First-principles data

Within r²SCAN+rVV10, the band of the Si-O stretch of OH bonded to Si (mixed with the motion of the slab's own bonds; bend of OH bonded to Si; the higher in wavenumber of 2 such; 3 modes per cell) at the reacting site after the step La-O-H* + HfCl4 → La-O-HfCl3* + HCl (earlier: LaCp3 binds at O-H and loses Cp as CpH, then H2O replaces the grafted group's Cp with OH, releasing CpH (twice)) on (101)-oriented alpha-cristobalite SiO2 with 4.9 Q3 Si-OH surface sites per nm² (cell area 1.6 nm²) (remark: the product may have lower forms) is found to have an average bond length for the stretching mode of 1.622 Å, a longitudinal Cartesian force constant between the bonded atoms of 27.8 eV/Å² and a proportion of the band due to the named motion of 58 %.